First-principles data

| formula | case | functional | remark | Ru-C distance in the transition state (breaking bond) [Å] | magnitude of the transition state's imaginary frequency (rigid slab) [cm-1] | net Bader charge on the adsorbate in the transition state [e] | zero-point correction to the forward barrier [eV] |
|---|---|---|---|---|---|---|---|
| the reaction Ru(acac)2(CO)2* → Ru(acac)2(CO)* + CO* on Al-terminated RuAl(100) precovered with 1.9 CH3CH(CH2)CH3 per nm² | 1.61 nm² cell, acac: acetylacetonate | rev-vdW-DF2 | - | 2.74 | 74 | -4.06 | 0.00 |
| the reaction Ru(C6H6)(tmm)* → Ru(tmm)* + C6H6* on Ru(0001) precovered with 10.1 H per nm² | 1.59 nm² cell, tmm: trimethylenemethane | rev-vdW-DF2 | the search may have missed a lower arrangement of the layer; DFT didn't follow the whole path | 2.19 | 66 | -0.19 | -0.03 |